PBEsol predicts that hexagonal GaN has a Debye temperature from elastic wave velocities of 615.1 K. When it is measured, the Debye temperature is 600 K (298 K). PBE predicts that CdSnSSe (P4/mmm) has a Debye temperature from elastic wave velocities of 244.9 K. PBEsol predicts that In2AlP3 (No. 119) has a Debye temperature from elastic wave velocities of 343.1 K. PBEsol predicts that GaBP2 (No. 115) has a Debye temperature from elastic wave velocities of 618.8 K. GFN1-xTB (tight binding) predicts that ordered Ge0.125Si0.875 (No. 121) has a Debye temperature from elastic wave velocities of 498.5 K. PBE gives Ca2ScTaO6 (No. 25) a Debye temperature from elastic wave velocities of 436.5 K. PBE predicts that ordered Ti0.5Zr0.5C (No. 123) has a Debye temperature from elastic wave velocities of 774.8 K. PET-MAD-S 1.6 (machine-learned potential) predicts that In5P2As3 (Imm2) has a Debye temperature from elastic wave velocities of 248.0 K.